First-principles data

* Ag(001) slab, 4.0 Å thick: DFT (LDA) work function φ 4.85 eV [expt.: work function = 4.64 eV (fcc, single crystal, (001) face)]